Q: What does DFT-r2SCAN give for an O atom (bonded to 2 In, 1 Ga and 1 Zn; 3.45 Å from the defect) at an O vacancy holding one H (charge +1; as H on metal; the missing O was bonded to 1 Ga and 3 Zn; nearest metals Ga at 1.8 Å, Zn at 1.9 Å, Zn at 2.9 Å, Zn at 3.1 Å and Ga at 3.3 Å) in a-InGaZnO4 (cooling rate 3 K/ps) (remark: such values missed their lab check; a learned potential made the glass; includes a lasting rearrangement of the glass; the sign means little, as η is near 1)?
A: The ¹⁷O quadrupole coupling constant (C_Q) is 2.23 MHz and the asymmetry ηQ of the quadrupole coupling tensor is 0.94.